First-principles data

According to r²SCAN+rVV10, HgZnGa3As3Se2 in C2, #5 has an enthalpy of formation of -0.5 eV atom⁻¹. At the r2SCAN meta-GGA level, rubidium potassium silicide (RbKSi2) in I41/acd, #142 shows a V/N of 32 Å³/atom. According to DFT (PBEsol), the (1 1 1) surface of Ta-Pt compound TaPt in Pmma, #51 has a workfunction of 4.6 eV. According to RPBE, the (0 0 1) surface of Zr-Pt-Au compound Zr4Pt13Au3 in C2/m, #12 has a H adsorption energy (RPBE) of -0.18 eV, a RPBE adsorption energy of OH of 0.95 eV and a RPBE adsorption energy difference ΔE_H − ΔE_OH of -1.13 eV. According to HSE06 hybrid DFT, Rb3TlCu2Nb2O2Te6 in P-1, #2 has a calculated bandgap energy of 1.9 eV. According to r²SCAN+rVV10, Mg6ZnAlSbTe7 in Pma2, #28 has a G of 16 GPa and a Young modulus of 42 GPa. According to r²SCAN+U, nickel oxide (Ni9O14) in P-1, #2 has a calculated bandgap energy of 0.3 eV. According to r²SCAN+rVV10, SeO2 in Pna21, #33 has a total magnetic moment per atom of 0.0 μB/atom. At the r2SCAN meta-GGA level, the (1 1 1) surface of Ti-W-Ni compound Ti2WNi in Fm-3m, #225 (NM calculation) shows a γ_surf of 2.6 J m-2. At the r2SCAN meta-GGA level, Sc6Os6Ga16Al in Fm-3m shows an enthalpy of formation of -0.5 eV atom⁻¹. At the r2SCAN meta-GGA level, the Ir-Pt-Ag compound IrPt12Ag13 in R-3, #148 shows a ρ of 15.74 g/cc, an energy relative to the most stable decomposition products of 29 meV per atom, a cohesive energy of the solid of 4.36 eV atom⁻¹ and a Fermi-level density of states of 0.36 per eV per atom. According to r²SCAN+rVV10, strontium manganese sulfide (SrMn4S5) in R-3m, #166 has a maximum on-site magnetic moment of 4.37 Bohr magnetons, a net magnetization of 0.00 T and a magnetic energy difference ΔE = E_other − E_FM (lowest-energy other order) of -77 meV per magnetic atom. According to r²SCAN+D4, the (10-14) surface of Sb7P in R3m, #160 has a γ_surf of 0.3 J m-2. According to r2SCAN meta-GGA, the Yb-Ag-Sn compound YbAgSn in P-6m2, #187 has a ρ of 9.30 g/cc, an energy relative to the most stable decomposition products of -54 meV per atom, a cohesive energy of the solid of 3.30 eV atom⁻¹ and a Fermi-level density of states of 0.82 per eV per atom. According to r2SCAN meta-GGA, Sc4Ir7As6 in Im-3m has a bulk modulus B_0 of 187 GPa. According to r2SCAN meta-GGA, the Mg-V-Ru compound MgV3Ru4 in Im-3m, #229 has a maximum on-site magnetic moment of 0.41 Bohr magnetons, a net magnetization of 0.09 T, an absolute spin polarisation at the Fermi level of 55 % and a magnetic energy difference ΔE = E_other − E_FM (lowest-energy other order) of 4 meV per magnetic atom. At the RPBE level, YNi2Zn3 in P6/mmm (remark: −1.00 eV and −0.58 eV on other faces) shows a N adsorption energy (RPBE) of -0.71 eV. According to r2SCAN meta-GGA, the Ca-Ni-Ga compound CaNiGa in P4/nmm, #129 has an enthalpy of formation of -0.4 eV atom⁻¹. At the r2SCAN meta-GGA level, La2Co5Ga2 in R-3m shows a ρ of 8.18 g/cc, an energy relative to the most stable decomposition products of 169 meV per atom, a cohesive energy of the solid of 4.27 eV atom⁻¹ and a Fermi-level density of states of 0.55 per eV per atom. According to r2SCAN meta-GGA, RbTl3Cr2V2Cl10F2 in P1, #1 has a G of 6 GPa and a Young modulus of 17 GPa. At the r2SCAN meta-GGA level, Hf3B4Bi in P-6m2, #187 shows a bulk modulus B_0 of 182 GPa. At the r²SCAN+U level, gadolinium copper iron oxide (Gd7Cu16FeO32) in P2, #3 shows a G of 66 GPa and a Young modulus of 175 GPa. At the r²SCAN+rVV10 level, the Cs-Li-Ba-Pt compound CsLi2Ba2Pt2 in I4/mmm, #139 shows a ρ of 6.00 g/cc, an energy relative to the most stable decomposition products of 77 meV per atom, a cohesive energy of the solid of 3.39 eV atom⁻¹ and a Fermi-level density of states of 0.58 per eV per atom. According to r2SCAN meta-GGA, Hf3Zr2Hg2C2N2 in R-3m, #166 has a V/N of 15 Å³/atom.